Q: What does PET-OMat-S (machine-learned potential) give for ScBi<sub>2</sub>S<sub>4</sub> in R-3m, #166 (remark: doubtful: it includes the strain energy of another functional's geometry)?
A: The E<sub>f</sub> is -0.7 eV atom⁻¹.

Q: What does SevenNet-0 (machine-learned potential) give for YSc<sub>2</sub>InN in P4/mmm, #123?
A: The cell volume per atom is 20 Å^3/atom.

Task: estimate the MACE-MPA-0 (machine-learned potential) result for SrCaPt<sub>4</sub>Sb<sub>4</sub> in P4mm, #99 (+4.5% equibiaxial strain in (001), other strain components zero).
Answer: strain energy 40.11 meV atom⁻¹ and average in-plane stress (tensile positive) 5.429 GPa

Task: estimate the HSE06 hybrid DFT result for Cs<sub>6</sub>OSe<sub>2</sub> in P-3m1, #164.
Answer: calculated E<sub>g</sub> (direct) 2.846 eV and hole effective mass m<sub>h</sub>* harmonically averaged over directions 1.213 m0

Task: estimate the PBEsol+D3(BJ) result for BaGa<sub>2</sub>B<sub>2</sub>O<sub>7</sub> in R32, #155 (remark: doubtful: it includes the strain energy of another functional's geometry).
Answer: E<sub>f</sub> -2.3 eV atom⁻¹

Q: What does SevenNet-0 (machine-learned potential) give for Tl<sub>2</sub>CdPbS<sub>4</sub> in P4<sub>2</sub>/mcm, #132?
A: The maximum phonon frequency at Γ (simulation cell) is 282.8 cm⁻¹ and the energy relative to the I-42m ordering is 28.38 meV atom⁻¹.

Task: estimate the DFT-LDA result for URhGa in P-62m, #189.
Answer: net magnetization 0.5 μ_B/atom
Experimentally, it has a saturation moment per atom of 0.13 μB (Fe2P type, polycrystal, 4.2 K, spontaneous moment).

Task: estimate the DFT-LDA result for FeCo<sub>3</sub>Si<sub>2</sub> in C2/m, #12 (under 10 GPa).
Answer: net magnetization 0.5 μ_B/atom

Task: estimate the DFT (PBEsol) result for NiGaSe<sub>2</sub> in Fdd2, #43.
Answer: near-Fermi-level density of states (DOS, window half-width ≈ 0.4 eV) 0.667 states/eV per atom

Task: estimate the optPBE-vdW result for Ni<sub>2</sub>CoCuIn<sub>8</sub> in P422, #89 (with the lattice vectors of Ni<sub>2</sub>AgCuIn<sub>8</sub>).
Answer: near-Fermi-level density of states (DOS, window half-width ≈ 0.4 eV) 0.657 states/eV per atom

Q: What does HSE06 hybrid DFT give for LiMnSb in P4/nmm, #129 (remark: not the ground state)?
A: The net magnetization is 1.6 μ_B/atom.

Q: What does GAM give for CaVO2H in P4/mmm?
A: The calculated bandgap is 0.0 eV.

Task: estimate the PBEsol+DMFT result for MnBO<sub>3</sub> in R-3c, #167 (with the lattice vectors of YbBO<sub>3</sub>).
Answer: largest long-lived d-shell local moment in the paramagnetic state 4.051 μ_B and largest instantaneous d-electron local moment 4.118 μ_B

Q: What does DFT (PBEsol) give for Rb<sub>3</sub>CoH<sub>6</sub> in Fm-3m, #225?
A: The electron effective mass m* is 0.69 m0.

Q: What does PET-MAD-S 1.6 (machine-learned potential) give for LuNiGa5 in P4/mmm (+4.5% biaxial strain in the (001) plane, other dimensions held)?
A: The strain energy is 35.27 meV atom⁻¹ and the average in-plane stress (tensile positive) is 6.875 GPa.

Task: estimate the r2SCAN meta-GGA result for LaNiGe in P6<sub>3</sub>/mmc, #194.
Answer: cell volume per atom 21 Å^3/atom

Q: What does vdW-DF-cx give for Sc<sub>4</sub>PtCo<sub>2</sub>Ga in R-3m, #166?
A: The net magnetization is 0.1 μ_B/atom.

Q: What does DFT (PBEsol) give for ErZrCo2 in Fm-3m?
A: The cell volume per atom is 16 Å^3/atom.

Task: estimate the EAM (force field) result for Cu3Co in Immm.
Answer: minimum optical phonon frequency ω<sub>min</sub> at the Γ point (imaginary modes negative) -75.20 cm⁻¹

Q: What does PBEsol+SOC give for Co2Pb3 in P-3m1?
A: The net magnetization is 0.3 μ_B/atom.

Q: What does HSE06 hybrid DFT give for PbCd<sub>3</sub>SeTe<sub>3</sub> in Pmm2, #25 ((001) in-plane biaxial strain of +1%)?
A: The cell volume per atom is 37 Å^3/atom.

Q: What does HSE06 hybrid DFT give for ordered Ge<sub>0.375</sub>Sn<sub>0.625</sub> in Fmm2, #42?
A: The calculated bandgap is 0.0 eV.

Q: What does r2SCAN+D4 give for C<sub>3</sub>H<sub>5</sub>AuClN in P2<sub>1</sub>/m, #11?
A: The hole effective mass m<sub>h</sub>* harmonically averaged over directions is 4.088 m0.

Task: estimate the PET-OMat-S (machine-learned potential) result for Mn<sub>2</sub>CoPtNi<sub>2</sub> in P4mm, #99.
Answer: minimum optical phonon frequency ω<sub>min</sub> at the Γ point (imaginary modes negative) 99.03 cm⁻¹

Task: estimate the HSE06 hybrid DFT result for LuPo in P6<sub>3</sub>/mmc, #194 (remark: doubtful).
Answer: Fermi velocity averaged over the Fermi surface 5.020 10⁵ m/s

Task: estimate the MACE-MPA-0 (machine-learned potential) result for Ti3Cr2C2N3 in R3m.
Answer: minimum optical phonon frequency ω<sub>min</sub> at the Γ point (imaginary modes negative) 35.25 cm⁻¹

Task: estimate the HSE06 hybrid DFT result for HAlSeO<sub>5</sub> in C2/c, #15.
Answer: calculated bandgap 5.4 eV

Task: estimate the PBE0 result for NaIn4I5 in R-3m.
Answer: calculated E<sub>g</sub> (direct) 2.681 eV

Q: What does DFT (PBEsol) give for TaSi<sub>7</sub>C<sub>8</sub> in P3m1, #156?
A: The cell volume per atom is 11 Å^3/atom.

Task: estimate the DFT (PBEsol) result for spinel-type Li<sub>2</sub>MoO<sub>4</sub>.
Answer: E<sub>f</sub> -2.2 eV atom⁻¹
Experimentally, Li2MoO4 (R-3) has a formation enthalpy of -363.36 kcal/mol, or -2.251 eV/atom (298 K).

Task: estimate the SevenNet-0 (machine-learned potential) result for RuBi<sub>2</sub>O<sub>6</sub> in C2/m, #12 (remark: without LO-TO splitting).
Answer: highest phonon wavenumber at q = 0 (without LO–TO splitting) 613 cm⁻¹

Task: estimate the DFT (PBEsol) result for MoCo3Si4 in R3 (+3% biaxial strain in the (10-10) plane) (remark: doubtful: the average over energy may be far from the value at the Fermi level itself, and can even change the other way).
Answer: near-Fermi-level density of states (DOS, window half-width ≈ 0.2 eV) 0.763 states/eV per atom